Calculated properties

Rb2Mg(H2P2O7)2·2H2O in P-1, #2 / r2SCAN+rVV10 / E_form: -2.02 eV per atom
SiAsSe3 in R-3 / r2SCAN+rVV10 / ρ: 4.37 g/cm^3 / energy relative to competing phases: 66 meV per atom / cohesive energy: 3.48 eV per atom
Y4Ni3Sn4 in R3, #146, double counting: fixed, kelvin: 600 / PBEsol+DMFT at 600 K with a fixed double counting / DMFT magnetic-ion character of the band-edge states (lesser of the two edge values, 0 if there is no gap or a broad band defines it): 0.00 %
Ti2NbSi(1 1 0) slab in P4_2/n, #86 / r²SCAN / surface formation energy: 2.06 J/m²
TiCrC2 in P63/mmc / r²SCAN / ρ: 5.65 g/cm^3 / energy relative to competing phases: 60 meV per atom / cohesive energy: 6.28 eV per atom / total density of states (TDOS) at EF: 0.08 per eV per atom
KFe2GeN(0 2 1) slab in Cmcm, #63 / r²SCAN / surface formation energy: 0.77 J/m²
LaRhPdGe2 in P4/nmm, #129 / r²SCAN / shear modulus μ: 53 GPa / Young's modulus: 140 GPa
Nd6RuO12 in R-3, #148 / r²SCAN / E_form: -3.09 eV per atom
α-Ba2P2O7 / r²SCAN / shear modulus μ: 28 GPa / Young's modulus: 73 GPa
SrP2 in Pna2_1, #33 / r²SCAN / cell volume per atom: 27.1 Å^3/atom
ScMn6GaGe5 in P-6m2, #187 / r²SCAN / ρ: 7.21 g/cm^3 / energy relative to competing phases: 19 meV per atom / cohesive energy: 3.79 eV per atom / total density of states (TDOS) at EF: 0.38 per eV per atom
gamma-MoC(11-20) slab in P-6m2, #187 / r²SCAN / vacuum work function: 4.22 eV; vs experiment: MoC (phase not stated): work function = 3.8 eV